At the HSE06 level, PbSi3CGe3 (Pmm2) (+1.2% biaxial strain in the (100) plane) shows a volume of 20.6 Å³/atom. At the PBEsol level, Au₂CdI₄ (I4̄2m) shows an elastic-constant Debye temperature TD of 98.81 K. At the PBEsol level, Rb3LuBr5Cl (P1) shows an enthalpy of formation of -1.98 eV atom⁻¹. At the r2SCAN+rVV10 level, Ag₂CdPbO₄ (I4̄2m) shows a theoretical bandgap of 0.00 eV. According to PBEsol, BaRu₂BGe₂ (P4/mmm) (remark: without LO-TO splitting) has a highest phonon wavenumber at q = 0 (without LO–TO splitting) of 558 cm^-1. According to MACE-MPA-0 (machine-learned potential), Ag₃As₁₁ (Cm) (+1% isotropic strain within the (001) plane) has a strain energy per atom of 0.867 meV atom⁻¹. According to r2SCAN-L, RbNbSe₃ (Cmc2₁) (lattice fixed to that of RbNbS₃) has an electronic DOS in a window of about ±0.2 eV centered on the Fermi energy of 0.238 states/eV per atom. According to PBEsol, ordered Cs₀.₅Na₀.₅MgSb₀.₂₅As₀.₇₅ (I4mm) (remark: without LO-TO splitting) has a highest phonon wavenumber at q = 0 (without LO–TO splitting) of 328 cm^-1. According to rigid-ion Morse (force field), Mg2Zn3O5 (I4/mmm) (+2% biaxial strain in the (001) plane) has a strain energy per atom of 7.001 meV atom⁻¹ and a mean in-plane stress (negative in compression) of 5.769 GPa. At the PBEsol level, GaBP2 (Cm) shows a bulk elastic modulus of 119 GPa. At the r²SCAN level, Cs₂SnHgBr₆ (R3̄) (+3.6% isotropic strain within the (0001) plane) shows a volume of 38.1 Å³/atom. At the HSE06 level, Sn3SiGe4 (Cm) (+3% uniaxial strain along [001]) shows a theoretical bandgap of 0.00 eV. According to PBEsol, La₃CuSnSe₇ (P6₃) has a lowest Γ-point phonon frequency excluding acoustic modes (imaginary reported as negative) of 41.31 cm^-1. According to r2SCAN+rVV10, MgCu₆In (P6̄m2) has a volume of 13.3 Å³/atom. According to M06-SX, Ba₂MgCrO₆ (I4/mmm) (lattice fixed to that of Sr₂MgCrO₆) has a theoretical lowest direct bandgap of 2.033 eV. At the MACE-MPA-0 (machine-learned potential) level, KBaTi₂O₆ (Pmm2) shows a lowest Γ-point phonon frequency excluding acoustic modes (imaginary reported as negative) of 30.21 cm^-1.